Compound & Symmetry & Case & Functional & Remark & Specific residual resistivity (dilute limit) [μΩ cm per at.%] \\
\hline
RuSi (ruthenium monosilicide) & Pm3̄m & Co-on-Ru substitution & r2SCAN + defect scattering theory & not checked against measurements; it's magnetic in only some functionals & 2.13 \\